Simulation summary

PET-OMAD-S (machine-learned potential) predicts that KLi2LaBi2 (P-3m1) has an elastic stiffness constant C44 of 12.19 GPa, a Voigt-Reuss-Hill Poisson ratio ν_VRH of 0.176, a polycrystalline P-wave velocity of 2.664 km/s, a polycrystalline shear wave velocity of 1.671 km/s and a θD^el of 175.9 K.